Simulation summary

| crystal | space group | method | density [g/cc] | decomposition energy ΔE<sub>d</sub> (compound minus competing phases) [meV per atom] | cohesive energy E<sub>c</sub> [eV per atom] |
|---|---|---|---|---|---|
| Al<sub>3</sub>AgAs<sub>2</sub>Se<sub>2</sub> | P-4m2 | r²SCAN | 4.34 | 19 | 3.72 |